Simulation summary

compound & space group & method & volume per atom [Å^3/atom] \\
\hline
Pd3AuInSn & P3m1 & HSE06 & 17.1 \\